Computed values

compound & system & method & remark & result \\
\hline
clean monoclinic HfO₂(1̄11) surface & one impact of a neutral 5 eV H atom, perpendicular impact, aimed 0.80 Å laterally from an O atom lying 1.2 Å beneath the top and 1.59 Å from a Hf atom 1.2 Å beneath the top, 0 K slab & r²SCAN molecular dynamics & the total energy wasn't well conserved; one trajectory, not a mean & kinetic energy of all atoms neither sputtered nor reflected at the end of the run (241 fs) 1.74 eV; rise in the system's potential energy when the run ends at 241 fs 2.39 eV; energy dissipated by the damping representing the surrounding solid by the end of the 241 fs run 0.64 eV \\
rearranged NH₂/NH-functionalized a-Si₃N₄ surface & one impact of a neutral 5 eV Cl atom, perpendicular impact, aimed 1.12 Å laterally from a N atom lying 4.2 Å beneath the top and 0.41 Å from a Si atom 5.2 Å beneath the top, 0 K slab & r²SCAN molecular dynamics & an atom too slow to escape was removed all the same; one trajectory, not a mean; a learned potential made the glass & kinetic energy of all atoms neither sputtered nor reflected at the end of the run (375 fs) 1.22 eV; rise in the system's potential energy when the run ends at 375 fs 1.12 eV; energy dissipated by the damping representing the surrounding solid by the end of the 375 fs run 2.88 eV \\
(100) surface of silicon, initially bare with p(2×2) buckled dimers, after addition of 10.2 chlorine atoms per square nanometer & one impact of a neutral 15 eV Ar atom, incident along the normal, aimed at a point 0.1 Å from the middle of the widest gap between the top atoms, trajectory axis 0.29 Å from Cl sitting 1.1 Å below the top and 0.60 Å from Si sitting 3.0 Å below the top, slab temperature 0 K & r²SCAN molecular dynamics & one trajectory, not a mean & kinetic energy of all atoms neither sputtered nor reflected at the end of the run (495 fs) 3.23 eV; rise in the system's potential energy when the run ends at 495 fs 6.65 eV; energy dissipated by the damping representing the surrounding solid by the end of the 495 fs run 4.60 eV \\